DFT results

When TbOF in Cmme (on the lattice of ErOF) is calculated with r²SCAN, the max. atomic spin moment ms is 5.827 μ_B.
We ran HLE17 on YbBiO4 in No. 141 (on the lattice of YbVO4) (remark: 4f levels left out) and found that its theoretical band-gap energy is 1.66 eV.